crystal & case & theory & remark & absolute vacuum-level difference between the two surfaces [eV] \\
\hline
unsupported c-HfO2(111) film (P-43m, 5 cation layers) & with 4 adsorbed H2O per face in a 44 Å² surface unit cell & r²SCAN on r²SCAN+rVV10 geometries & not checked against measurements; the film left that phase as it relaxed, and what it became depends on the search; some molecules are loosely bound and turn easily; sensitive to the arrangement of H & 0.58 \\
vacuum-separated Hf0.5Zr0.5O2 (010) slab containing 6 cation layers and constructed from the monoclinic structure (space group P21/c) & hafnium and zirconium occupying alternate planes, 2 H2O added to each face of the 27 Å² cell & r²SCAN on r²SCAN+rVV10 geometries & not checked against measurements; sensitive to the arrangement of H & 0.02 \\
t-ZrO2 (101) slab in vacuum (P42/nmc, 3 cation layers) & H2O adsorbed on both surfaces at 4 per 45 Å² each, indexed to lattice parameters 3.6, 3.6 and 5.2 Å & r²SCAN on r²SCAN+rVV10 geometries & not checked against measurements; sensitive to the arrangement of H & 0.01 \\